In2ZrTiF10 (space group Cm) by GGA-PBEsol -> volume 20 Å³/atom
MnCoNi2 (space group P4/mmm), vanadium replacing Mn, substitution level 1/8 by r²SCAN (remark: doubtful) -> lattice constant a 3.577 Å, lattice constant c 3.531 Å, mean distance from the doped site to its 12 nearest neighbours 2.506 Å, change in volume per atom -1.029 %
NiWP2 (space group P6_3/mmc), (10-10) face, thickness t = 8.6 Å by GGA-PBEsol -> computed band gap 0.0 eV
AsP3, Pb_As in a sheet, substitution level 1/12 by r2SCAN+rVV10 -> net spin moment of the cell 1 μB, largest spin moment on one atom 0.154 μB
BaAu5 (space group P6/mmm), (10-10) face, thickness t = 8.0 Å by r2SCAN+rVV10 -> work function 4.4 eV
NbWV2S8 (space group P3m1), Ta_Nb, substitution level 1/4 by BEEF-vdW -> density of states within about 0.4 eV of the Fermi level 0.385 states/eV per atom, spin polarisation near the Fermi level -23.64 %, net spin moment of the cell 7.293 μB, largest spin moment on one atom 0.889 μB
Co4PdNi (space group P-6m2), (11-20) surface, 5.1 Å film by WC -> work function 4.2 eV
IrCoNi2Al4 (space group R-3m), Ru_Ir, substitution level 1/4 by HSEsol -> density of states within about 0.4 eV of the Fermi level 0.169 states/eV per atom, spin polarisation near the Fermi level 30.27 %, net spin moment of the cell 8.9 μB, largest spin moment on one atom 1.520 μB